At the PBEsol+DMFT level, AlMoO2 (R-3m) (pressure: 16 GPa) shows a largest lasting moment of a d shell in the paramagnet of 0.058 μB, a largest instantaneous moment of a d shell of 1.604 μB and a mass enhancement of the quasiparticles of 1.106.

According to PBEsol+DMFT, NiRuTi2As2 (I-42d) has a largest lasting moment of a d shell in the paramagnet of 0.031 μB and a largest instantaneous moment of a d shell of 1.570 μB.

At the PBEsol+DMFT level, Ni4MnPd4 (I4/mmm) shows a largest lasting moment of a d shell in the paramagnet of 3.912 μB and a largest instantaneous moment of a d shell of 4.016 μB.

At the PBEsol+DMFT level, Au4NbZn3 (P4/mmm) shows a largest lasting moment of a d shell in the paramagnet of 0.154 μB, a largest instantaneous moment of a d shell of 1.773 μB and a mass enhancement of the quasiparticles of 1.070.

According to PBEsol+DMFT, Ga4ZnMn5 (P4/mmm) (ε_biax = +2.4% in the (001) plane) has a largest lasting moment of a d shell in the paramagnet of 2.720 μB and a largest instantaneous moment of a d shell of 3.067 μB.

At the PBEsol+DMFT level, PtCo7 (Fm-3m) (ε_biax = +2% in the (001) plane) shows a largest lasting moment of a d shell in the paramagnet of 1.068 μB, a largest instantaneous moment of a d shell of 1.720 μB and a mass enhancement of the quasiparticles of 2.527.

At the PBEsol+DMFT level, CuCoBa2N (P4/mmm) shows a largest lasting moment of a d shell in the paramagnet of 0.923 μB, a largest instantaneous moment of a d shell of 1.727 μB and a mass enhancement of the quasiparticles of 2.266.

According to PBEsol+DMFT, VHf6Sb2 (P-62m) has a largest lasting moment of a d shell in the paramagnet of 0.277 μB, a largest instantaneous moment of a d shell of 1.888 μB and a mass enhancement of the quasiparticles of 1.071.

According to PBEsol+DMFT, Al2Co2Ti (R3m) (-3% [0001] uniaxial strain) has a largest lasting moment of a d shell in the paramagnet of 0.383 μB, a largest instantaneous moment of a d shell of 1.644 μB and a mass enhancement of the quasiparticles of 1.555.

At the PBEsol+DMFT level, ZnMn5 (Cmmm) shows a largest lasting moment of a d shell in the paramagnet of 2.631 μB and a largest instantaneous moment of a d shell of 3.040 μB.

According to PBEsol+DMFT, CuAl2-type iron distannide has a largest lasting moment of a d shell in the paramagnet of 1.180 μB, a largest instantaneous moment of a d shell of 2.007 μB and a mass enhancement of the quasiparticles of 3.179.

According to PBEsol+DMFT, CuSnCd2S4 (Imm2) has a largest lasting moment of a d shell in the paramagnet of 0.009 μB, a largest instantaneous moment of a d shell of 0.316 μB and a mass enhancement of the quasiparticles of 1.001.

At the PBEsol+DMFT level, CoHf6S2 (P-62m) shows a largest lasting moment of a d shell in the paramagnet of 0.111 μB, a largest instantaneous moment of a d shell of 1.437 μB and a mass enhancement of the quasiparticles of 1.045.

According to PBEsol+DMFT, InFe6Ge (P4/mmm) (fixed Fe6AlGe cell) has a largest lasting moment of a d shell in the paramagnet of 1.752 μB and a largest instantaneous moment of a d shell of 2.293 μB.

According to PBEsol+DMFT, LuCo2Ga2 (I4/mmm) has a largest lasting moment of a d shell in the paramagnet of 0.132 μB, a largest instantaneous moment of a d shell of 1.425 μB and a mass enhancement of the quasiparticles of 1.308.

According to PBEsol+DMFT, wolframite-type nickel molybdate (ε_biax = -1% in the (001) plane) has a largest lasting moment of a d shell in the paramagnet of 1.829 μB and a largest instantaneous moment of a d shell of 1.881 μB.

According to PBEsol+DMFT, Ni5B2 (Cmmm) has a largest lasting moment of a d shell in the paramagnet of 0.297 μB, a largest instantaneous moment of a d shell of 1.053 μB and a mass enhancement of the quasiparticles of 1.826.

At the PBEsol+DMFT level, Fe2HfYCGe2 (Cm) shows a largest lasting moment of a d shell in the paramagnet of 0.234 μB, a largest instantaneous moment of a d shell of 1.739 μB and a mass enhancement of the quasiparticles of 1.237.

According to PBEsol+DMFT, WV4C4O (R-3m) has a largest lasting moment of a d shell in the paramagnet of 0.335 μB, a largest instantaneous moment of a d shell of 1.811 μB and a mass enhancement of the quasiparticles of 1.273.

At the PBEsol+DMFT level, TiPtGeSi (P4mm) shows a largest lasting moment of a d shell in the paramagnet of 0.182 μB, a largest instantaneous moment of a d shell of 1.634 μB and a mass enhancement of the quasiparticles of 1.113.

At the PBEsol+DMFT level, NiAgS2 (P63/mmc) (ε_biax = +0.75% in the (0001) plane) shows a largest lasting moment of a d shell in the paramagnet of 0.292 μB, a largest instantaneous moment of a d shell of 1.151 μB and a mass enhancement of the quasiparticles of 1.385.

According to PBEsol+DMFT, RuCoIrTi (F-43m) has a largest lasting moment of a d shell in the paramagnet of 1.220 μB, a largest instantaneous moment of a d shell of 1.716 μB and a mass enhancement of the quasiparticles of 2.559.

At the PBEsol+DMFT level, CsVAs2O7 (C2) (+1.5% biaxial strain in the (010) plane) shows a largest lasting moment of a d shell in the paramagnet of 1.961 μB and a largest instantaneous moment of a d shell of 2.151 μB.

According to PBEsol+DMFT, NiHfSr2O6 (P4/mmm) (ε_biax = -0.75% in the (110) plane) has a largest lasting moment of a d shell in the paramagnet of 0.207 μB, a largest instantaneous moment of a d shell of 1.232 μB and a mass enhancement of the quasiparticles of 1.166.

According to PBEsol+DMFT, nickel oxide (I4/m) has a largest lasting moment of a d shell in the paramagnet of 1.827 μB and a largest instantaneous moment of a d shell of 1.877 μB.

According to PBEsol+DMFT, triiron aluminide (I4/mmm) (ε_biax = -2% in the (001) plane) has a largest lasting moment of a d shell in the paramagnet of 2.166 μB and a largest instantaneous moment of a d shell of 2.507 μB.

According to PBEsol+DMFT, MnFe3PtNi3 (Imm2) (-0.5% biaxial strain in the (001) plane) has a largest lasting moment of a d shell in the paramagnet of 3.428 μB and a largest instantaneous moment of a d shell of 3.618 μB.

At the PBEsol+DMFT level, Rb2LiMnH6 (P-3m1) shows a largest lasting moment of a d shell in the paramagnet of 2.233 μB and a largest instantaneous moment of a d shell of 2.510 μB.

According to PBEsol+DMFT, Fe6NiCo (Cmmm) (+6.75% shear deformation between [010] and [100]) has a largest lasting moment of a d shell in the paramagnet of 2.066 μB and a largest instantaneous moment of a d shell of 2.493 μB.

At the PBEsol+DMFT level, NiCo2Fe5 (R3m) (ε_biax = +3.6% in the (0001) plane) shows a largest lasting moment of a d shell in the paramagnet of 2.338 μB and a largest instantaneous moment of a d shell of 2.644 μB.

At the PBEsol+DMFT level, RhIr2Cr (P4/mmm) shows a largest lasting moment of a d shell in the paramagnet of 1.272 μB, a largest instantaneous moment of a d shell of 2.411 μB and a mass enhancement of the quasiparticles of 1.994.

At the PBEsol+DMFT level, Ta2TiC (Cmmm) shows a largest lasting moment of a d shell in the paramagnet of 0.143 μB, a largest instantaneous moment of a d shell of 1.571 μB and a mass enhancement of the quasiparticles of 1.108.